Within r2SCAN, an O atom (bonded to 1 In and 3 Zn; 3.99 Å from the defect) at interstitial H (charge +1; as a hydroxyl; nearest metals Zn at 2.3 Å, Ga at 2.4 Å, Zn at 2.4 Å, In at 2.6 Å and Zn at 2.7 Å) in amorphous InGaZnO4 (cooled at 3 K/ps) (remark: not checked against measurements; a learned potential made the glass; without the cell's charged background, about 0.2 eV higher per unit of positive charge; with the core hole its sign may differ) is found to have an initial-state O 1s binding energy relative to the average for oxygen in the defect-free film of -0.11 eV and an initial-state ΔBE(O 1s) vs. the same atom without the defect of 0.18 eV.